Calculated properties

lacunar spinel V4GaSe8 (F-43m), (001) surface, 10.0 Å film by hybrid DFT (HSE06) (remark: doubtful: it includes the strain energy of another functional's geometry) => surface energy -0.09 J/m2